Simulation summary

We ran DFT-r2SCAN on a Cu1 Ni1 Sc2(102) slab [P4/mmm, No. 123] (without spin polarization) and found that its surface formation energy is 1.4 J m-2.
We ran DFT-r2SCAN on a Mo2 N3 Sc1(10$\bar{1}$0) slab [P6$_3$/mmc, No. 194] and found that its E$_{vac}$ − E$_F$ is 3.7 eV.